Simulation summary

We ran r2SCAN+rVV10 on P6/mmm HfB2(10-11) on F-43m BeS(110) (remark: this method failed a lab check: work of separation) and found that its work of separation is 1.19 J/m². When V(110) deposited on MgO(001) is calculated with r2SCAN+rVV10 (remark: this method failed a lab check: a work of adhesion's change between two substrates), the work of separation is 1.14 J/m², the work of adhesion (at most twice the metal's surface energy) is 1.14 J/m² and the contact angle is 128 degrees. When the cubic Pt(111)/tetragonal AgTaF6(102) interface is calculated with r2SCAN+rVV10 (remark: this method failed a lab check: work of separation), the work of separation is 0.76 J/m². We ran r2SCAN+rVV10 on the cubic Mo(110)/tetragonal Hf2Si(211) interface and found that its work of separation is 4.90 J/m², its shortest distance across is 2.48 Å and its contact potential is 0.38 eV. We ran r2SCAN+rVV10 on Cu(111) deposited on Nb2C(01−11) and found that its work of separation is 3.26 J/m², its work of adhesion (at most twice the metal's surface energy) is 3.26 J/m², its contact angle is 41 degrees and its spacing is 2.13 Å. We ran r2SCAN+rVV10 on the trigonal NiTe2(0001)/hexagonal WSe2(0001) interface (remark: this method failed a lab check: work of separation) and found that its work of separation is 0.32 J/m². When F-43m AlAs(111)A on I-42m Ag2BaGeS4(100) is calculated with r2SCAN+rVV10, the work of separation is 0.88 J/m², the shortest distance across is 2.29 Å and the interface dipole is 0.39 eV. When the cubic YRh2(111)/tetragonal Pt2Si(101) interface is calculated with r2SCAN+rVV10, the work of separation is 3.38 J/m², the shortest distance across is 2.52 Å and the contact potential is -1.38 eV. When the orthorhombic Co2Si(001)/monoclinic As2Se3(010) interface is calculated with r2SCAN+rVV10 (remark: this method failed a lab check: work of separation), the work of separation is 1.97 J/m². When the tetragonal MnPt(001)/monoclinic HfTe3(001) interface is calculated with r2SCAN+rVV10, the work of separation is 1.61 J/m², the shortest distance across is 2.69 Å and the contact potential is -0.28 eV. When the cubic YNi2(111)/orthorhombic Ag3Sn(100) interface is calculated with r2SCAN+rVV10, the work of separation is 2.30 J/m², the shortest distance across is 2.65 Å and the contact potential is -1.23 eV. We ran r2SCAN+rVV10 on the rhombohedral LaCuO3(01-12)/monoclinic InGa3N4(010) [wurtzite (11-20)] interface (remark: this method failed a lab check: work of separation) and found that its work of separation is 2.92 J/m². When the cubic Ag(100)/monoclinic Ni3Sn4(001) interface is calculated with r2SCAN+rVV10, the work of separation is 2.12 J/m², the shortest distance across is 2.77 Å and the contact potential is -0.08 eV. When Zn(0001) on ZrO2(001) (tetragonal zirconia structure) is calculated with r2SCAN+rVV10 (remark: this method failed a lab check: a work of adhesion's change between two substrates), the work of separation is 0.47 J/m², the work of adhesion (at most twice the metal's surface energy) is 0.47 J/m² and the contact angle is 101 degrees. We ran r2SCAN+rVV10 on the cubic RuAl(111)/trigonal HfSe2(0001) interface (remark: this method failed a lab check: work of separation) and found that its work of separation is 1.35 J/m². When the hexagonal CaIn2P2(0001)/trigonal SrMg2Bi2(0001) interface is calculated with r2SCAN+rVV10, the work of separation is 0.99 J/m², the shortest distance across is 2.83 Å and the interface dipole is 0.86 eV. We ran r2SCAN+rVV10 on the cubic Co2MnGe(111)/hexagonal Tc(0001) interface and found that its work of separation is 4.70 J/m², its shortest distance across is 2.34 Å and its contact potential is -0.51 eV. We ran r2SCAN+rVV10 on Cmcm TiSi2(010) on C2/m As2Te3(201) (remark: this method failed a lab check: work of separation) and found that its work of separation is 1.55 J/m². We ran r2SCAN+rVV10 on the cubic ZrC(100)/hexagonal K3Sb(0001) interface (remark: this method failed a lab check: work of separation) and found that its work of separation is 0.40 J/m². We ran r2SCAN+rVV10 on the cubic LaTe(100)/cubic GaN(100) interface (remark: this method failed a lab check: work of separation) and found that its work of separation is 3.04 J/m². When Tl(0001) deposited on TiC(001) is calculated with r2SCAN+rVV10, the work of separation is 1.09 J/m², the work of adhesion (at most twice the metal's surface energy) is 0.94 J/m², the contact angle is 0 degrees and the spacing is 2.56 Å. When the TaN(10-11) [P-62m]/W(110) [Im-3m] interface is calculated with r2SCAN+rVV10, the work of separation is 4.21 J/m², the shortest distance across is 1.95 Å and the contact potential is -0.93 eV. When RuAl(110) deposited on ZnO(10−10) is calculated with r2SCAN+rVV10 (remark: this method failed its lab check), the work of separation is 1.90 J/m², the work of adhesion (at most twice the metal's surface energy) is 1.90 J/m² and the contact angle is 107 degrees. We ran r2SCAN+rVV10 on the hexagonal MnTe(10-10)/cubic AlSb(110) interface and found that its work of separation is 0.53 J/m², its shortest distance across is 2.63 Å and its interface dipole is 0.34 eV. When the tetragonal IrO2(100)/cubic NbRuSb(110) interface is calculated with r2SCAN+rVV10 (remark: this method failed a lab check: work of separation), the work of separation is 3.48 J/m². We ran r2SCAN+rVV10 on Bi(0001) deposited on LaInO3(001) (remark: this method failed a lab check: a work of adhesion's change between two substrates) and found that its work of separation is 0.46 J/m², its work of adhesion (at most twice the metal's surface energy) is 0.46 J/m² and its contact angle is 62 degrees. When the tetragonal ZrO2(001)/orthorhombic GeAsSe(001) interface is calculated with r2SCAN+rVV10, the work of separation is 0.47 J/m², the shortest distance across is 3.00 Å and the interface dipole is 0.84 eV. We ran r2SCAN+rVV10 on TiN(001) deposited on Hf-terminated HfB2(0001) and found that its work of separation is 2.89 J/m², its work of adhesion (at most twice the metal's surface energy) is 2.89 J/m², its contact angle is 52 degrees and its spacing is 2.24 Å. We ran r2SCAN+rVV10 on P31c Si3N4(10-10) on P4/nmm SnO(001) and found that its work of separation is 0.97 J/m², its shortest distance across is 2.07 Å and its interface dipole is 0.53 eV. When the rhombohedral PtCoO2(01-12)/tetragonal AgGaTe2(101) interface is calculated with r2SCAN+rVV10 (remark: this method failed a lab check: work of separation), the work of separation is 0.98 J/m². We ran r2SCAN+rVV10 on the hexagonal Ru2B3(10-10)/cubic NdSe(100) interface and found that its work of separation is 2.30 J/m², its shortest distance across is 2.55 Å and its contact potential is 2.47 eV. When the monoclinic La2SiO5(10-1)/tetragonal CuBSe2(110) interface is calculated with r2SCAN+rVV10, the work of separation is 0.79 J/m², the shortest distance across is 1.39 Å and the interface dipole is -1.04 eV.